When beta-HgB₄O₇ is calculated with r²SCAN, the lattice contribution to the thermal conductivity at 300 K, maximized over direction (Boltzmann equation, r2SCAN functional) is 9.39 W/m-K.
We ran r²SCAN on Hf5Si4 [P41212] and found that its ρ is 10.50 g/cm3, its energy relative to the most stable decomposition products is 6 meV atom⁻¹, its cohesive energy per atom is 6.45 eV atom⁻¹ and its total density of states (TDOS) at EF is 0.51 per eV per atom.
When Mo2O3 [R-3c] is calculated with r²SCAN+rVV10, the bulk modulus K is 300 GPa.
We ran Boltzmann equation in r²SCAN+rVV10 on LiSrSb [Pnma] and found that its fraction of the phonon thermal conductivity carried by interband tunneling at 300 K (r2SCAN BTE) is 3.19 %, its max/min LTC anisotropy at 300 K (DFT-r2SCAN + BTE) is 1.61, its worst-direction phonon thermal conductivity kph at 300 K (Boltzmann transport, r2SCAN) is 2.70 W/m-K, its r2SCAN BTE mode-averaged phonon linewidth normalized by frequency at 300 K is 1.90 % and its isotropically averaged lattice contribution to the thermal conductivity at 300 K (vdW-corrected r2SCAN) is 3.46 W/m-K.
When AuCu3-type ScIn₃ [Pm3̄m] is calculated with r²SCAN+rVV10, the formation energy is -0.4 eV atom⁻¹.
We ran G₀W₀@r²SCAN on rocksalt TaC (start: r²SCAN) and found that its τe at 2 eV (G₀W₀) is 13.9 fs, its electron IMFP at 2 eV (G0W0) is 12.7 nm, its quasihole lifetime at 2 eV from one-shot GW is 14.3 fs, its G0W0 hole inelastic mean free path at 2 eV is 9.2 nm and its electron IMFP at 5 eV (G0W0) is 2.24 nm.
We ran r²SCAN on HoMn₂Al₂C [P4/mmm] and found that its ρ is 6.65 g/cm3, its energy relative to the most stable decomposition products is 111 meV atom⁻¹ and its total density of states (TDOS) at EF is 0.32 per eV per atom.
When SrReN₃ [P2₁/c] is calculated with r²SCAN+rVV10, the calculated minimum vertical gap between the valence and conduction bands is 1.85 eV.